We ran r2SCAN ΔSCF on r2SCAN+rVV10 geometries on a C atom (bonded to 2 H, O and C) of intact adsorbed EtOH on clean surface of HfO2 in the amorphous phase (0.84 nm⁻² coverage) (remark: not checked against measurements; one small patch, and a learned potential made the glass; at best metastable, as a reacted form is lower) and found that its ΔBE C 1s vs. C bonded to 2 H, O and C in EtOH(g) is -0.39 eV, its initial-state part of the C 1s shift (relative to C bonded to 2 H, O and C in gaseous EtOH) is 0.99 eV and its final-state (screening) part of the C 1s shift (relative to C bonded to 2 H, O and C in gaseous EtOH) is -1.38 eV.
We ran PBEsol ΔSCF on r2SCAN+rVV10 geometries on a C atom (in C10H15Sr; bonded to 3 H and C; one of 5 alike) of reacted Sr(C5Me5)2 (split into C10H15Sr (on O) and C10H16 (with H from the slab, with no bond to the surface)) on α-cristobalite SiO2(101) with 4.9 single silanols per nm² (coverage 0.61 per nm²) (remark: not checked against measurements; other products may be lower) and found that its core-level C 1s binding-energy shift (relative to C bonded to 3 H and C in gaseous Sr(C5Me5)2) is -0.45 eV.